Computed values

crystal, symmetry, case, functional, remark, result
Si2W, "I4/mmm, no. 139", "1/2[1-11](110) slip, between atomic planes 2.20 Å apart, under 3% compressive strain along the plane's normal, counting the work against that constant stress", PBEsol on r²SCAN geometries, not checked against measurements, "unstable stacking-fault energy, also relaxed sideways 2205 mJ/m²"
B2Zr, "P6/mmm, no. 191", "1/3[11-20](0001) slip, between atomic planes 1.78 Å apart", LDA on r²SCAN geometries, not checked against measurements, γ_usf with in-plane atomic positions held fixed and relaxation along the plane normal 3666 mJ/m²
PTa, "I41md, no. 109", "slip along [100] on the (010) plane, between atomic planes 1.66 Å apart", RPBE on r²SCAN geometries, not checked against measurements, γ_usf with in-plane atomic positions held fixed and relaxation along the plane normal 2540 mJ/m²
Ru, "Fm-3m, no. 225", 1/6[11-2](111) slip, LDA on r²SCAN geometries, not checked against measurements, γ_usf with in-plane atomic positions held fixed and relaxation along the plane normal 619 mJ/m²; GSFE at full slip (normal relaxation only) -601 mJ/m²
InP, P63mc, "slip by 1/3[-12-10] on (10-10), between atomic planes 1.20 Å apart, between its closer planes", HSE06 on r²SCAN geometries, not checked against measurements, "unstable stacking-fault energy, also relaxed sideways 1483 mJ/m²"
Ta, "Im-3m, no. 229", slip along [001] on the (100) plane, DFT (r2SCAN), not checked against measurements, "γ_usf with in-plane atomic positions held fixed and relaxation along the plane normal 2544 mJ/m²; fraction of the full slip at which the generalized stacking fault energy peaks, relaxed only along the normal 0.5; ideal shear strength (atoms relaxed only normal to the slip plane) 24.85 GPa"
HfN, "Fm-3m, no. 225", 1/6[-1-12](111) slip, LDA on r²SCAN geometries, not checked against measurements, γ_usf with in-plane atomic positions held fixed and relaxation along the plane normal 1668 mJ/m²; GSFE at full slip (normal relaxation only) 1099 mJ/m²
BN, F-43m, "slip by 1/2[1-10] on (111), in the shuffle set, with 2×10²⁰ free holes per cm³", DFT (r2SCAN), not checked against measurements, "unstable stacking-fault energy, also relaxed sideways 6972 mJ/m²; fractional slip displacement at the energy maximum, with lateral as well as normal relaxation 0.5"
C, Fd-3m, "slip by 1/2[1-10] on (111), in the shuffle set, with 10×10²⁰ free holes per cm³", DFT (r2SCAN), not checked against measurements, "γ_usf with in-plane atomic positions held fixed and relaxation along the plane normal 8877 mJ/m²; fraction of the full slip at which the generalized stacking fault energy peaks, relaxed only along the normal 0.5; ideal shear strength (atoms relaxed only normal to the slip plane) 132.35 GPa"
Re, "P63/mmc, no. 194", 1/3[-1-123](11-22) slip, RPBE on r²SCAN geometries, not checked against measurements, "unstable stacking-fault energy, also relaxed sideways 2045 mJ/m²"
NbP, "I41md, no. 109", "slip along [100] on the (010) plane, between atomic planes 1.67 Å apart", LDA on r²SCAN geometries, not checked against measurements, γ_usf with in-plane atomic positions held fixed and relaxation along the plane normal 2755 mJ/m²
AlNi, "Pm-3m, no. 221", "1/2[1-11](110) slip, under 2% compressive biaxial strain in the plane", RPBE on r²SCAN geometries, not checked against measurements, γ_usf with in-plane atomic positions held fixed and relaxation along the plane normal 779 mJ/m²; GSFE at full slip (normal relaxation only) 660 mJ/m²